DFT results

In7AlAs8 [F-43m] | HSE06 | calculated E_g: 0.62 eV